At the PBEsol, with the gap widened to HSE06's level, Ag2GeS3 (Cc) shows an electronic dielectric constant with a scissor shift to the HSE06 band gap of 7.1 and a static dielectric constant with the band gap corrected to the HSE06 value of 10.7.

According to r2SCAN+rVV10, the (210) surface of CuAu-ordered Ga2SbAs (P-4m2) has a surface energy σ of 0.82 J/m^2.